Calculated properties

Compound	System	Functional	Reactant Zr-O distance to the leaving group [Å]	Total Wiberg-Mayer bond order to the dissociating ligand	k_rel (relaxed force constant) of the bond undergoing dissociation [N/m]	sum of Bader atomic charges over the leaving ligand in the reactant [e]	De to unrelaxed fragments [kJ mol⁻¹]
the gas-phase reaction Zr(OMe)3(OiPr) → Zr(OMe)3 + OiPr	-	PBE0-D3(BJ)	1.925	0.96	367	-0.66	502
gas-phase reaction ZrI(OMe)3 → ZrI(OMe)2 + OMe	-	PBE0-D3(BJ)	1.902	1.03	407	-0.62	501
gas-phase reaction ZrCp(OtBu)3 → ZrCp(OtBu)2 + OtBu	-	PBE0-D3(BJ)	1.928	0.98	347	-0.65	488
gas-phase reaction ZrCl(OMe)3 → ZrCl(OMe)2 + OMe	-	PBE0-D3(BJ)	1.906	1.01	403	-0.63	501
gas-phase reaction Zr(NMe2)3(OtBu) → Zr(NMe2)3 + OtBu	-	PBE0-D3(BJ)	1.941	0.93	342	-0.67	511
gas-phase reaction ZrF4(thf) → ZrF4 + THF	thf: tetrahydrofuran	PBE0-D3(BJ)	2.325	0.26	84	0.07	119
gas-phase reaction ZrCl3(OMe) → ZrCl3 + OMe	-	PBE0-D3(BJ)	1.863	1.17	469	-0.55	507